{"formula": "Al3B2As5", "sg": "Imm2", "xc": "rSCAN", "computed band gap Eg [eV]": 1.0}